DFT results

rhombohedral Ag₃Cu₂PdSn₂ (R3m) by DFT-PBE → near-Fermi-level density of states (DOS, window half-width ≈ 0.2 eV) 0.292 states/eV per atom